Within DFT-LDA, CdMgS₂ (R3m) (uniaxial [0001] strain of +1%) is found to have a theoretical energy gap of 1.78 eV.